With HSE06-D3(BJ)//r²SCAN+rVV10, we obtain for the reaction Si* + GeCl4(g) → [1 Ge in Si's place]* + SiCl4(g) at a top Si atom (originally bonded to 4 O) on amorphous SiO2 with 1.4 free OH per nm² (1.45 nm² cell) (remark: not checked against measurements; one patch of a glass that a learned potential made; the site is in a strained three-membered ring; the surface is metastable, as it has a lower form) a reaction energy of the conversion of 1.67 eV.